Computed values

| Compound | Symmetry | Case | Functional | Result |
|---|---|---|---|---|
| Rb2LiRhBr6 | P-3m1 | +3% uniaxial strain along [11-20] | r2SCAN | lowest optical phonon at the zone centre (negative if imaginary) 21.17 cm⁻¹; mean electronic relative permittivity 3.368; long-wavelength refractive index (mean over directions) 1.835 |
| tetragonal yttrium orthoniobate | I4<sub>1</sub>/a | -1.5% uniaxial deformation along [001] | r2SCAN | lowest optical phonon at the zone centre (negative if imaginary) 114.5 cm⁻¹; mean electronic relative permittivity 4.454; long-wavelength refractive index (mean over directions) 2.110; birefringence (extraordinary less ordinary index) -0.070 |
| GeN<sub>2</sub>OSi | P1 | +1.5% (001) biaxial strain, out-of-plane dimension fixed | PBEsol | lowest optical phonon at the zone centre (negative if imaginary) 142.1 cm⁻¹ |
| Mg4ZnS2Se3 | Imm2 | +1.5% biaxial strain in the (001) plane | r2SCAN | lowest optical phonon at the zone centre (negative if imaginary) 56.22 cm⁻¹; mean electronic relative permittivity 4.394; long-wavelength refractive index (mean over directions) 2.096 |
| Al<sub>3</sub>PdZr<sub>2</sub> | R-3m | - | MACE-MPA-0 (machine-learned potential) | lowest optical phonon at the zone centre (negative if imaginary) 97.08 cm⁻¹ |
| LiNbTe<sub>2</sub> | P6<sub>3</sub>/mmc | - | HSE06 | lowest optical phonon at the zone centre (negative if imaginary) 35.30 cm⁻¹ |
| NbNi<sub>2</sub>TiZn<sub>2</sub> | P-3m1 | pressure: 20 GPa | PET-OMAD-S (machine-learned potential) | lowest optical phonon at the zone centre (negative if imaginary) 98.05 cm⁻¹ |
| Sr3Sc2Ag2O5Se2 | I4/mmm | - | PBEsol | lowest optical phonon at the zone centre (negative if imaginary) -42.88 cm⁻¹ |
| CdMgO<sub>5</sub>Zn<sub>3</sub> | R3m | - | r2SCAN | lowest optical phonon at the zone centre (negative if imaginary) 36.77 cm⁻¹ |
| Fe<sub>3</sub>Zn | Pm-3m | - | HISS | lowest optical phonon at the zone centre (negative if imaginary) 181.9 cm⁻¹ |
| CsRbMgSe2 | I-4m2 | - | PBEsol | lowest optical phonon at the zone centre (negative if imaginary) -69.87 cm⁻¹; onset of strong absorption (10 per μm) 2.361 eV; reflectance at 589 nm 22.08 %; refractive index at 589 nm 2.742; extinction coefficient at 589 nm 0.269; refractive index at 193 nm 1.337 |
| C<sub>2</sub>LiO<sub>2</sub> | C2/m | +2% (010) biaxial strain, out-of-plane dimension fixed | HISS | lowest optical phonon at the zone centre (negative if imaginary) 97.72 cm⁻¹ |